Calculated properties

Within LAK on r2SCAN geometries, a Zn atom (neighbours O at 1.89, 1.95, 1.97 and 2.00 Å; nearest metal Ga at 3.10 Å; 3.9 Å from the defect) at an O vacancy holding one H (charge 0; as H on metal; the missing O was bonded to 4 Zn; nearest metals Zn at 1.8 Å, Zn at 2.2 Å, Zn at 2.8 Å, Zn at 2.9 Å and In at 3.4 Å) in amorphous mixed oxide of indium, gallium and zinc in the atomic proportions 1:3:6 (remark: not checked against measurements; a learned potential made the glass; it may ionize in a larger cell; the isotropic part lacks core polarization; this form is never the stable one in HSE06) is found to have an a_iso(⁶⁷Zn) of 14.3 MHz, a principal value of A(⁶⁷Zn) with the smallest magnitude of 13.4 MHz, a principal value of A(⁶⁷Zn) with the second-largest magnitude of 13.7 MHz and a largest-magnitude principal value of the ⁶⁷Zn hyperfine tensor of 15.8 MHz.
Within r²SCAN, a Zn atom (neighbours O at 1.90 and 1.95 Å; nearest metal Ga at 2.82 Å; 1.78 Å from the defect) at an O vacancy with one H 3.4 Å away (charge 0; as H on metal; the missing O was bonded to 1 Ga and 3 Zn; the metals nearest to the vacant site are Zn at 1.8 Å, Ga at 1.8 Å, Zn at 2.9 Å, Zn at 3.4 Å and Zn at 3.4 Å) in amorphous mixed oxide of indium, gallium and zinc in the atomic proportions 1:1:2 (remark: not checked against measurements; a learned potential made the glass; the isotropic part lacks core polarization; this form is never the stable one in HSE06) is found to have an a_iso(⁶⁷Zn) of 263 MHz, a principal value of A(⁶⁷Zn) with the smallest magnitude of 250 MHz, a principal value of A(⁶⁷Zn) with the second-largest magnitude of 257 MHz and a largest-magnitude principal value of the ⁶⁷Zn hyperfine tensor of 282 MHz.
Within HSE06 on r2SCAN geometries, a Zn atom (neighbours O at 1.94, 1.97 and 2.10 Å; nearest metal Ga at 2.76 Å; 4.22 Å from the defect) at an O vacancy holding one H (charge 0; as H on metal; the missing O was bonded to 3 In; nearest metals In at 2.2 Å, In at 2.3 Å, In at 2.4 Å, Zn at 3.2 Å and In at 3.7 Å) in low-density amorphous InGaZnO₄ (4.75 g/cm³) (remark: not checked against measurements; a learned potential made the glass; it may ionize in a larger cell; the isotropic part lacks core polarization; this form is never the stable one in HSE06) is found to have an a_iso(⁶⁷Zn) of 482 MHz, a principal value of A(⁶⁷Zn) with the smallest magnitude of 470 MHz, a principal value of A(⁶⁷Zn) with the second-largest magnitude of 472 MHz and a largest-magnitude principal value of the ⁶⁷Zn hyperfine tensor of 503 MHz.
A Zn atom (neighbours O at 2.01, 2.02 and 2.26 Å; H at 1.66 Å; nearest metal Ga at 2.85 Å; 1.66 Å from the defect) at an O vacancy holding one H (charge 0; as H on metal; the missing O was bonded to 2 Ga and 2 Zn; nearest metals Zn at 1.9 Å, Ga at 2.0 Å, Zn at 2.4 Å, Ga at 2.4 Å and Zn at 3.4 Å) in amorphous gallium zinc oxide with an atomic Ga:Zn ratio of 2:1 was studied in HSE06 on r2SCAN geometries (remark: not checked against measurements; a learned potential made the glass; it may ionize in a larger cell; the isotropic part lacks core polarization; this form is never the stable one in HSE06), where its a_iso(⁶⁷Zn) equals 34.8 MHz, its principal value of A(⁶⁷Zn) with the smallest magnitude equals 28.6 MHz, its principal value of A(⁶⁷Zn) with the second-largest magnitude equals 30.2 MHz and its largest-magnitude principal value of the ⁶⁷Zn hyperfine tensor equals 45.5 MHz.
Within r²SCAN, a Zn atom (neighbours O at 1.87 and 1.91 Å; H at 1.66 Å; nearest metal Zn at 2.78 Å; 1.66 Å from the defect) at an O vacancy holding one H (charge 0; as H on metal; the missing O was bonded to 1 In and 2 Zn; nearest metals Zn at 1.8 Å, Zn at 1.9 Å, In at 2.7 Å, Zn at 3.2 Å and Zn at 3.7 Å) in amorphous In-Zn oxide (In:Zn = 1:1) (remark: not checked against measurements; a learned potential made the glass; the isotropic part lacks core polarization; this form is never the stable one in HSE06) is found to have an a_iso(⁶⁷Zn) of -3.5 MHz, a principal value of A(⁶⁷Zn) with the smallest magnitude of 3.9 MHz, a principal value of A(⁶⁷Zn) with the second-largest magnitude of -6.1 MHz and a largest-magnitude principal value of the ⁶⁷Zn hyperfine tensor of -8.3 MHz.
Within r²SCAN, a Zn atom (neighbours O at 1.95, 1.96 and 1.98 Å; nearest metal Zn at 2.64 Å; 2.03 Å from the defect) at an O vacancy holding one H (charge 0; as H on metal; the missing O was bonded to 1 In and 3 Zn; nearest metals Zn at 2.0 Å, Zn at 2.3 Å, Zn at 2.3 Å, In at 2.4 Å and Zn at 2.7 Å) in amorphous indium zinc oxide with an atomic In:Zn ratio of 1:2 (remark: not checked against measurements; a learned potential made the glass; it may ionize in a larger cell; the isotropic part lacks core polarization; this form is never the stable one in HSE06) is found to have an a_iso(⁶⁷Zn) of 217 MHz, a principal value of A(⁶⁷Zn) with the smallest magnitude of 205 MHz, a principal value of A(⁶⁷Zn) with the second-largest magnitude of 210 MHz and a largest-magnitude principal value of the ⁶⁷Zn hyperfine tensor of 237 MHz.
A Zn atom (neighbours O at 1.95, 1.97, 2.04 and 2.05 Å; nearest metal Zn at 2.84 Å; 6.15 Å from the defect) at an O vacancy holding one H (charge 0; as H on metal; the missing O was bonded to 1 In and 2 Zn; nearest metals Zn at 1.8 Å, Zn at 1.9 Å, In at 2.5 Å, Zn at 2.8 Å and In at 3.0 Å) in amorphous mixed oxide of indium, gallium and zinc in the atomic proportions 1:1:4 was studied in HSE06 on r2SCAN geometries (remark: not checked against measurements; a learned potential made the glass; the isotropic part lacks core polarization; this form is never the stable one in HSE06), where its a_iso(⁶⁷Zn) equals 6.5 MHz, its principal value of A(⁶⁷Zn) with the smallest magnitude equals 6.0 MHz, its principal value of A(⁶⁷Zn) with the second-largest magnitude equals 6.1 MHz and its largest-magnitude principal value of the ⁶⁷Zn hyperfine tensor equals 7.5 MHz.